Within B1WC, Na2BePbP2 [P3m1] (-3% biaxial strain in the (0001) plane) is found to have a theoretical electronic band gap of 0.67 eV.